α-Al₂O₃ (space group R3̄c), nickel interstitial defect, charge +2, spin 1, about S6 symmetry, nucleus: Al with 6 O at 1.83 to 2.03 Å, 3.69 Å from the atom with the most spin, mean of 6 alike by HSE06 hybrid DFT (remark: the isotropic part lacks core polarization) => principal ²⁷Al hyperfine value (smallest in size) 1.07 MHz, principal ²⁷Al hyperfine value (middle in size) 1.19 MHz, principal ²⁷Al hyperfine value (largest in size) 2.76 MHz